formula	space group	case	functional	result
Ce1 Na2 O3	Cmmm	non-spin-polarized	r2SCAN	atomic volume 14.8 A^3/atom
Au1 Mg1 Pb1	F-43m	-	r2SCAN	magnetic moment 0.00 μ_B/atom
K1 Li1 P2 Zn2	P-3m1	-	r2SCAN	atomic volume 19.6 A^3/atom
LiFeScS3	C2/m	-	r²SCAN+rVV10	maximum spin polarization of the current over all directions 0.0 %; largest altermagnetic splitting between spin-up and spin-down bands 0.00 eV; average AM spin splitting 0.000 eV
NaBa2AgH6	Fm-3m	-	r2SCAN	density 4.66 g cm⁻³; energy relative to competing phases 48 meV atom⁻¹; E_coh 2.60 eV per atom
Eu1 Ga1 Pt1 Sn1	Cmc2₁	-	r2SCAN	atomic volume 22.0 A^3/atom
Bi1 Cd1 O3	P2₁/c	-	r²SCAN+D4	magnetic moment 0.00 μ_B/atom
F3 O3 P1 Te1	Cc	-	r2SCAN	density 3.73 g cm⁻³; energy relative to competing phases -3 meV atom⁻¹; E_coh 4.25 eV per atom
Cl1 K1 O4	P4₁2₁2	-	r2SCAN	magnetic moment 0.00 μ_B/atom
Cr5 O8	C2/m	-	r2SCAN	maximum local moment m_max 2.21 Bohr magnetons; volume magnetization μ_0M 0.74 T; abs((N_↑ − N_↓)/(N_↑ + N_↓)) at E_F 100 %; lowest energy among non-FM spin configurations, referenced to FM -86 meV per magnetic atom
Ag6 Se8 Sn5	P3m1	-	PBE	atomic volume 25.3 A^3/atom
Br4 Pb1 Sr1	P-1	-	r²SCAN+rVV10	density 5.17 g cm⁻³; energy relative to competing phases 12 meV atom⁻¹; E_coh 3.56 eV per atom
B1 O3 Tl3	P-62m	-	rev-vdW-DF2	magnetic moment 0.00 μ_B/atom
Co1 Hf4 P1	I422	-	r2SCAN	magnetic moment 0.00 μ_B/atom
ThP2O7	R-3m	-	r2SCAN	atomic volume 19.3 A^3/atom
Cl1 Pd1 Se1	P-1	-	r²SCAN+rVV10	enthalpy of formation -0.48 eV per atom